Crystal, Space group, System, experiment, Method, Remark, Result
hafnium orthosilicate, "F-43m, No. 216", -, -, GGA-PBE, -, mean electron mass 0.65 m_e
HfTiZr2O8, I-42m, -, -, r²SCAN, -, lattice constant a 5.033 Å; lattice constant c 10.43 Å; density 6.745 g/cm³; mean distance to the nearest neighbour 1.980 Å; shortest distance from Zr to its first shell of neighbours 2.052 Å; longest distance from Zr to its first shell of neighbours 2.052 Å
Li2GeWO6, "P4/m, No. 83", -, -, WC, -, mean electron mass 0.38 m_e
hafnium disulphide, "P21/c, No. 14", -, HfS2 (P-3m1): band gap = 2.0 eV (indirect), revPBE, -, theoretical band gap 0.74 eV
FeO, Fm-3m, started as R-3m, -, r²SCAN, doubtful: it includes the strain energy of another functional's geometry, energy relative to the rocksalt structure 0.04 meV/atom
Pb2ZrSnSe6, "Cm, No. 8", -, -, LAK, -, hole mass (harmonic mean over directions) 1.065 m_e
Ta3NbO10, Pmm2, +1.5% uniaxial strain along [001], -, r²SCAN, -, lattice constant a 3.823 Å; lattice constant b 7.283 Å; lattice constant c 6.295 Å; density 7.538 g/cm³; mean distance to the nearest neighbour 1.929 Å; shortest distance from Ta to its first shell of neighbours 1.920 Å
spinel cobalt(II) chromite, -, -, -, LDA, -, largest spin moment on one atom 2.318 μB
LuAgS2, "I41/amd, No. 141", (100)-plane biaxial strain: +1.6%, -, GGA-PBEsol, -, mean electron mass 0.25 m_e
S, P3121, -, "S (orthorhombic, Fddd): band gap = 2.6 eV", HSE06, -, theoretical band gap 2.74 eV
Nb3C2, P63/mmc, -, -, GGA-PBEsol, -, volume 13.0 Å³/atom
t-hafnium dioxide, -, +3% axial strain along [100] at fixed cross-section, -, PET-OMAD-S (machine-learned potential), -, lowest optical phonon at the zone centre (negative if imaginary) -77.69 cm⁻¹